a wurtzite Al₀.₆₇Sc₀.₃₃N(0001) film sandwiched between Ti-terminated TiN(111) electrodes under short-circuit conditions (8 cation planes thick, ordered alloy with zigzag chains of the rarer cation, rock-salt TiN strained to fit the film, abrupt single-domain model, with 2/3 N added for each outermost cation at its top interface, polarized toward the top interface) was studied in PBEsol with a finer k-mesh on r2SCAN+rVV10 geometries (remark: not checked against measurements; the electrode is strained by up to 5.6%; includes any change in the interface's reconstruction), where its excess-N formation energy E_f relative to the stoichiometric interface (μN from N₂ at 0 K, uncorrected) equals -2.51 eV per N added.